{"formula": "bare (110) face of tungsten", "case": "H2O adsorbed on a full inhibitor layer of butyltrihydroxysilane (bound by Si(nBu)(OH)3 → SiC4H11O3* + ½ H2; 5.4 per nm²), 1.48 nm² cell", "xc": "r²SCAN+rVV10", "remark": "includes a rearrangement of the surface", "shortest distance from the molecule's O to the surface's W [Å]": 2.26, "shortest distance from the molecule's H to the surface's O [Å]": 1.65, "shortest distance from the molecule's O to the surface's H [Å]": 1.90, "largest O-H bond stretch on adsorption [%]": 3, "total Bader charge of the adsorbed molecule [e]": 0.01}